Calculated properties

zinc blende AlAs (space group F-43m, no. 216), As-site O (O_As), minimum-energy configuration at every charge state | HSE06 (remark: not checked against measurements) | ΔEf (q = 0) at a hydrostatic volume change ΔV/V0 = +1.5% 153 meV
wurtzite AlN, pair made of N-site O and Al-site Si (O_N–Si_Al), minimum-energy configuration at every charge state | HSE06 (remark: a charge isn't stable at this strain; not checked against measurements) | ΔEf (q = -1, EF = E_VBM) at a hydrostatic volume change ΔV/V0 = +1.5% -65 meV | strain-induced shift in formation energy under +2% in-plane biaxial strain on (001), q = -1, EF = E_VBM -274 meV | change in defect formation energy at +1% strain under uniaxial stress along [100] for charge state -1, most favorable orientation, Fermi level at the VBM -68 meV
anatase (TiO2), Ti vacancy (V_Ti), minimum-energy configuration at every charge state | HSE06 (remark: an unsure charge correction; not checked against measurements) | ΔEf (q = -4, EF = E_VBM) at a hydrostatic volume change ΔV/V0 = +1.5% -109 meV | strain-induced shift in formation energy under +2% in-plane biaxial strain on (001), q = -4, EF = E_VBM -847 meV | change in defect formation energy at +1% strain under uniaxial stress along [100] for charge state -4, most favorable orientation, Fermi level at the VBM -153 meV
diamond cubic Si (space group Fd-3m), N on Si's site next to Zn on Si's site, in its lowest form at each charge | HSE06 (remark: it may have changed its form) | ΔEf (q = 0) at a hydrostatic volume change ΔV/V0 = +1.5% 190 meV | E_f(ε) − E_f(0) for charge state q = 0, biaxial strain ε = +2% in the (001) plane, most favorable orientation 197 meV